Simulation summary

Calculations on C2 Ta1 Ti1 [P4/mmm] with PBE yield a bulk modulus B of 291 GPa.

Calculations on As1 In5 N1 P3 [Imm2] with GFN1-xTB (tight binding) yield a Debye characteristic temperature from elastic data of 234.9 K.

With r2SCAN, we obtain for Fe4 Mn3 Na1 O12 [Im3̄] a magnetic moment per atom of 1.50 Bohr magnetons per atom.

With MACE-MPA-0 (machine-learned potential), we obtain for PdPt5GeSi5 [Pm] a bulk modulus B of 172 GPa.